First-principles data

Task: estimate the r²SCAN result for a substitutional iridium impurity at the gallium site in gallium phosphide (in the q = +2 charge state) (remark: such values missed their lab check, which had only other elements; one k-point can split like atoms by about 0.3 eV).
Answer: initial-state P 2p BE shift vs. the perfect crystal (avg. of 4 atoms, 2.3 Å from defect center) 1.27 eV and initial-state Ga 2p BE shift vs. the perfect crystal (avg. of 11 atoms, 3.9 Å from defect center) 0.57 eV